Simulation summary

1. CsZnMoF6 (Imma): r2SCAN+U (remark: the magnetic order is undecided) maximum magnetic moment on an individual atom 1.74 μB, spontaneous magnetization 0.23 T, ferromagnetic stabilization energy relative to the lowest competing magnetic order 0.0 meV per magnetic atom
2. KSn2Cl5 (I4/mcm): r2SCAN+rVV10 calculated density 3.50 g/cc, decomposition energy (negative if stable) -15 meV atom⁻¹, atomisation energy per atom 3.29 eV/atom